Simulation summary

| compound | case | theory | CQ(¹¹⁵In) [MHz] | asymmetry parameter of the electric-field-gradient (EFG) tensor | local spin population from Voronoi analysis [electrons] | spin-up minus spin-down s occupation in the atom's PAW sphere [electrons] | local p-channel spin population (PAW-sphere projection) [electrons] |
|---|---|---|---|---|---|---|---|
| bixbyite diindium trioxide | technetium-on-indium substitution, charge +2, spin 1, on the In site with 6 O at a mean 2.19 Å, about C2 symmetry, nucleus: In with 6 O at 2.10 to 2.37 Å, 3.41 Å from the atom with the most spin, mean of 2 alike | HSE06 | -82.2 | 0.64 | 0.005 | 0.003 | 0.002 |